r²SCAN+SOC gives Sn₇Au₂Ca in I4/mmm (+2.25% strain applied along the [001] axis) a theoretical band gap of 0.0 eV.
HISS gives Cu₄Sc₃ in I4/mmm ((001) biaxial strain, ε = -1.6%) a magnetization M of 0.1 μ_B/atom.
DFT (PBEsol) predicts that Au₇Mo in P6̄m2 has an enthalpy of formation of 0.2 eV per atom.
hybrid DFT (HSE06) gives GaY₃O₆ in Cmc2₁ ((001) biaxial strain, ε = +2%) a mean atomic volume of 14 A^3/atom.
RPA@r²SCAN gives CdBeSiO₄ in I4̄ an enthalpy of formation of -2.6 eV per atom.
DFT (PBEsol) gives Zn₂Pt₂Co₂ZrHf in P4̄m2 a magnetization M of 0.2 μ_B/atom.
DFT (PBEsol) gives CdPdZrMg in F4̄3m a mass per unit volume of 7.536 g/cm^3, a mean nearest-neighbour distance of 2.882 Å, a lattice parameter along the a axis of 6.655 Å and an average Cd-site bond length (8 nearest neighbors) of 2.882 Å.
PET-MAD-S 1.6 (machine-learned potential) gives RhGe in Pnma (+1.5% shear strain between [010] and [001]) an energy relative to the unstrained structure of 0.658 meV/atom and a stress in shear of 0.968 GPa.
MS0 predicts that Ga₂In₂P₃As in R3m has an enthalpy of formation of -0.3 eV per atom.
OFR2 predicts that Hf₅C₄Se in R3̄m (remark: doubtful: it includes the strain energy of another functional's geometry) has an enthalpy of formation of -1.2 eV per atom.
LAK gives ReNiSr₂O₆ in Fm3̄m an electronic density of states near the Fermi level (within about 0.2 eV) of 0.455 states/eV per atom, a spin polarisation near the Fermi level of 100 % and a largest atomic spin magnetic moment of 1.734 μB.
MACE-MPA-0 (machine-learned potential) gives Pt₄Sr₃BaTe₄ in C2/m (-0.5% strain applied along the [010] axis) an energy relative to the unstrained structure of 0.102 meV/atom and a longitudinal stress in uniaxial tension (+) or compression (−) of -0.242 GPa.
DFT (PBEsol) gives MoNiH₆ in R3̄m (remark: without LO-TO splitting) an ω_max(Γ) of 1676 1/cm.
GAM predicts that Lu₄NO₃ in Pm3̄m has a mean atomic volume of 14 A^3/atom.
DFT (PBEsol) gives Ir₇Zr in Fm3̄m (+1% strain applied along the [110] axis) an electronic density of states near the Fermi level (within about 0.2 eV) of 0.741 states/eV per atom, an energy relative to the unstrained structure of 2.316 meV/atom and a longitudinal stress in uniaxial tension (+) or compression (−) of 5.061 GPa.
PET-OMAD-S (machine-learned potential) gives Pb₂Zn₂SbPAs₂ in P1 a bulk modulus K of 45 GPa.
r²SCAN+rVV10 predicts that VPt in Pm-3m has an electronic density of states near the Fermi level (within about 0.2 eV) of 1.252 states/eV per atom, an average Fermi velocity of 3.167 10⁵ m/s, a spin polarisation near the Fermi level of 47.62 % and a largest atomic spin magnetic moment of 2.111 μB.
TASK predicts that C₄H₁₀NO₅Re in Pca2₁ (at a pressure of 1 GPa) has a theoretical lowest direct band-gap energy E_dir of 4.397 eV.
DFT (PBEsol) predicts that InHgAs in C2/m (same cell size and shape as HgInSb) has a mean nearest-neighbour distance of 2.828 Å and an average As-site bond length (8 nearest neighbors) of 3.089 Å.
r²SCAN+rVV10 predicts that PbSiC₂ in Pmm2 (at a pressure of 1 GPa) (remark: doubtful) has an average Fermi velocity of 7.299 10⁵ m/s.
evGW0@r²SCAN gives InLaS₂ in R3̄m ((0001) biaxial strain, ε = -3%) a theoretical band gap of 2.3 eV.
DFT (r2SCAN) predicts that SrCu2O2 in I41/amd (+0.75% uniaxial strain along [110]) has a direction-averaged hole mass m_h (harmonic mean) of 0.787 mₑ, an energy relative to the unstrained structure of 0.103 meV/atom and a longitudinal stress in uniaxial tension (+) or compression (−) of 0.421 GPa.
DFT (r2SCAN) gives NiPt₆Fe in P4/mmm ((001) biaxial strain, ε = +3%) a magnetization M of 0.2 μ_B/atom.
PET-OMat-S (machine-learned potential) predicts that Mn₃Nb₂Ti in P4/mmm (+2.4% strain applied along the [001] axis) has an energy relative to the unstrained structure of 7.270 meV/atom and a longitudinal stress in uniaxial tension (+) or compression (−) of 6.848 GPa.
hybrid DFT (HSE06) gives NaClF in I4/mmm ((110) biaxial strain, ε = -1.6%) (remark: doubtful: the cell may not be fully relaxed) a theoretical band gap of 3.7 eV.
optPBE-vdW predicts that Hg₂Mg₃Se₂Te₃ in Imm2 has a direction-averaged hole mass m_h (harmonic mean) of 0.267 mₑ.
r²SCAN+SOC gives CoPtO₂ in R3̄m (-3% strain applied along the [11̄00] axis) an electronic density of states near the Fermi level (within about 0.2 eV) of 0.122 states/eV per atom.
evGW0@r²SCAN predicts that ZnHg₂Cd₂Se₃S₂ in Cm has a theoretical band gap of 0.9 eV.
PET-OMat-S (machine-learned potential) predicts that Ag2InBi3 in Amm2 (remark: doubtful: it relaxed to a cell whose proportions differ from the given one's by over 8%) has a mean atomic volume of 27 A^3/atom.
MS-B86bl gives FeMg₂PN₄ in Fmm2 a largest atomic spin magnetic moment of 3.789 μB.
PET-OMat-S (machine-learned potential) predicts that SnCoFe₂ in F4̄3m has a shear modulus (VRH average) of 66.89 GPa, a Young's modulus (Voigt–Reuss–Hill average) of 173.5 GPa, a second-order elastic constant C11 of 189.9 GPa, a second-order elastic constant C12 of 119.0 GPa, a second-order elastic constant C44 of 102.2 GPa and a ν_H of 0.297.
hybrid DFT (HSE06) gives Al₃Ga₅As₈ in R3m (R3m chemical order, 25% hetero-pairs) an enthalpy of formation of -0.5 eV per atom.